formula & symmetry & case & functional & calculated lowest direct bandgap [eV] \\
\hline
LuBiAl2O6 & P4/mmm & - & revPBE & 2.901 \\
CuF₂ & Pbca, No. 61 & +1% uniaxial strain along [100] & rVV10 & 0.938 \\